Calculated properties

r²SCAN+rVV10 predicts that the reaction C4H9S* + H* → BuSH at a full inhibitor layer of butanethiol (bound by BuSH + OH* → C4H9S* + H2O; 3.8 per nm²) on hydroxylated monoclinic HfO2(-111) surface with 2.3 terminal and 2.3 bridging OH groups per nm² (1.31 nm² periodic slab model) (remark: the saddle may be that of another motion) has a H–S separation at the saddle point for the bond that forms of 1.34 Å, an O–H separation at the saddle point for the bond that breaks of 4.25 Å, a S–Hf separation at the saddle point for the bond that breaks of 2.73 Å, a lower limit of the transition-state imaginary frequency of 199 cm^-1 and a ZPVE contribution to the activation energy of -0.07 eV.
r²SCAN+rVV10 predicts that the reaction C2H5S* + H2O → C2H6S + OH* at a full inhibitor layer of diethyl sulfide (bound by Et2S → C2H5S* + C2H5*; 2.7 per nm²) on clean tungsten (110) surface (1.48 nm² periodic slab model) (remark: the reference surface relaxed to a lower form) has a H–S separation at the saddle point for the bond that forms of 1.53 Å, an O–H separation at the saddle point for the bond that breaks of 1.34 Å, a smallest of the 3 scissile sulfur–tungsten bond distances at the transition state of 2.47 Å, a longest sulfur–tungsten distance in the transition state among the 3 such bonds broken in the reaction of 3.22 Å, a lower limit of the transition-state imaginary frequency of 875 cm^-1 and a zero-point energy difference between the transition state and the separated reactants of -0.03 eV.
r²SCAN+rVV10 gives the reaction C8H17S* → C8H16 + SH* at a full inhibitor layer of 1-octanethiol (bound by OctSH → C8H17S* + ½ H2; 5.7 per nm²) on clean ruthenium (0001) surface (1.57 nm² periodic slab model) a H–S separation at the saddle point for the bond that forms of 1.59 Å, a S–C separation at the saddle point for the bond that breaks of 3.37 Å, a C–H separation at the saddle point for the bond that breaks of 1.43 Å and a lower limit of the transition-state imaginary frequency of 910 cm^-1.